Calculated properties

We ran MACE-MPA-0 (machine-learned potential) on Cd3CS [Pmmm] (remark: doubtful: it relaxed to a cell whose proportions differ from the given one's by over 8%) and found that its incompressibility is 56 GPa.